First-principles data

RbSe2IO8 (space group C2/m) / r2SCAN meta-GGA / energy separation ΔE to the next valence band 0.48 eV
Na3Rh3GeO8 (space group R-3m) / r2SCAN meta-GGA / energy separation ΔE to the next valence band 0.06 eV
A-type yttrium oxide / r2SCAN meta-GGA / energy separation ΔE to the next valence band 0.42 eV
C6H10N2O2 (space group P-1) / r2SCAN+rVV10 / energy separation ΔE to the next valence band 0.16 eV
C16H4F10N4 (space group P-1) / r2SCAN+rVV10 / energy separation ΔE to the next valence band 0.36 eV
BaBi2O4 (space group R-3m) / r2SCAN+rVV10 / energy separation ΔE to the next valence band 0.00 eV
BaCaS2 (space group P63/mmc) / r2SCAN+rVV10 / energy separation ΔE to the next valence band 0.37 eV
Na5AtBr4 (space group C2/m) / r2SCAN+rVV10 / energy separation ΔE to the next valence band 0.64 eV
Ag2HfTeO6 (space group Fm-3m) / r2SCAN meta-GGA / energy separation ΔE to the next valence band 0.00 eV
Fr2HgPo2 (space group C2/m) / r2SCAN+rVV10 / energy separation ΔE to the next valence band 0.20 eV
CsRbKSb (space group P-3m1) / r2SCAN+rVV10 / energy separation ΔE to the next valence band 0.00 eV
Rb3AlSb2 (space group Ibam) / r2SCAN+rVV10 / energy separation ΔE to the next valence band 0.17 eV
KTl3Cr2O8 (space group P-3m1) / r2SCAN meta-GGA / energy separation ΔE to the next valence band 0.48 eV
KCaScBr6 (space group P-31c) / r2SCAN+rVV10 / energy separation ΔE to the next valence band 0.00 eV
Zn4TeSe3 (space group R3m) / r2SCAN+rVV10 / energy separation ΔE to the next valence band 0.00 eV
HgGaAlSe4 (space group I-4) / r2SCAN+rVV10 / energy separation ΔE to the next valence band 0.00 eV